Formula; Case; Method; d(P-Si) of the new bond, product [Å]; d(H-Si) of the new bond, product [Å]
H/Si(111) surface, H-covered everywhere but the reaction site; reaction PH3(g) → PH2* + H* (dissociative adsorption) at two neighbouring top atoms (bare Si and bare Si), 1.15 nm² cell; r2SCAN+rVV10; 2.27; 1.49